Task: estimate the LC-ωPBE-D3(BJ)/SMD//B3LYP-D4 result for the aqueous cleavage of the B-N bond of B(NH2)(OH)-NHB(NH2)2 (a cluster model of boron nitride) by acid hydrolysis with H3O⁺ (3 additional explicit water molecules, 1 M etchant, associative mechanism) (remark: this method missed its lab check).
Answer: free energy of the pre-reaction complex with respect to the isolated reactants at 25 °C -4.5 kJ mol⁻¹, relative Gibbs energy of TS1 (B-O formation, 25 °C, separated reactants taken as zero) 19.6 kJ mol⁻¹, Gibbs free energy of the first intermediate (adduct) relative to the separated reactants at 25 °C -0.5 kJ mol⁻¹, relative Gibbs energy of TS2 (2 H transfers, 25 °C, separated reactants = 0) 0.5 kJ mol⁻¹, G_rel of intermediate 2 (adduct, 25 °C, reference: reactants at infinite separation) -33.1 kJ mol⁻¹ and Gibbs free energy of TS3 (3 H transfers) relative to the separated reactants at 25 °C 8.2 kJ mol⁻¹

Task: estimate the r2SCAN-D4/SMD//B3LYP-D4 result for the aqueous-phase hydrolysis of the Si-O linkage by water in the Si(OH)F2-OSiH3 cluster representing SiO2 (associative reaction in pure water with 3 more waters included explicitly) (remark: this method missed its lab check).
Answer: free energy of the pre-reaction complex with respect to the isolated reactants at 25 °C 6.7 kJ mol⁻¹, relative Gibbs energy of TS1 (Si-O formation, 25 °C, separated reactants taken as zero) 23.8 kJ mol⁻¹, Gibbs free energy of the first intermediate (adduct) relative to the separated reactants at 25 °C 12.4 kJ mol⁻¹, G_rel of intermediate 2 (adduct, 25 °C, reference: reactants at infinite separation) 19.9 kJ mol⁻¹, Gibbs free energy of TS3 (H transfer) relative to the separated reactants at 25 °C 28.4 kJ mol⁻¹ and Gibbs energy ΔG at 25 °C of the third intermediate (an adduct) referenced to infinitely separated reactants 32.6 kJ mol⁻¹